Computed values

We ran DFT-PBEsol on GaP (R-3m) and found that its mean electron effective mass is 0.27 electron masses. In experiments on GaP (F-43m), the electron mass is 0.25 m_e (n-type, cyclotron mass, B along [100], pulsed-field cyclotron resonance).